Computed values

| formula | case | functional | remark | result |
|---|---|---|---|---|
| zinc-blende InP | O–O defect pair (O_P–O_P), charge +2, C2v symmetry, local vibrational mode: the 2nd highest of 6, shared by the defect's O and O | HSE06 at r2SCAN's lattice | the structure may be metastable in r2SCAN | ω_harm (64-site cell, 1 k-point) 401 cm⁻¹ |
| clean In0.5Ga0.5As(110) surface | etch step *Ga + *AsH2 + HCl(g) → *Ga-Cl + AsH3(g) (HCl turning AsH2 into AsH3, with its Cl going to Ga; once the site has reacted with 2 HCl), 1.46 nm² supercell | rev-vdW-DF2//r2SCAN+rVV10 | not checked against measurements; other bonds change too; the alloy is an ordered stand-in | reaction energy from separated reactants to separated products at the most favorable site found -0.83 eV |
| m-HfO2 | Y–Cu defect pair (Y_Hf–Cu_i), charge +1, spin 1/2, about C1 symmetry, nucleus: O with 1 Cu at 1.92 Å and 3 Hf at 2.14 to 2.21 Å, 1.92 Å from the atom with the most spin | HSE06 hybrid DFT | - | p-projected spin magnetization within the atom's PAW sphere 0.077 electrons |
| missing indium atom near the interface of In0.5Ga0.5As coherently grown on InP(001) | in In0.5Ga0.5As, 2.2 Å from interface 1, bonded to 4 As atoms | HISS | one site in one model; shallow levels aren't counted; a nearby site is lower; a lower state of another sort isn't counted; the defect moves or rebonds away from this site | most stable defect charge state with the Fermi energy at the valence-band maximum of In0.5Ga0.5As 3 e; equilibrium charge state with E_F at the conduction band edge of In0.5Ga0.5As -3 e |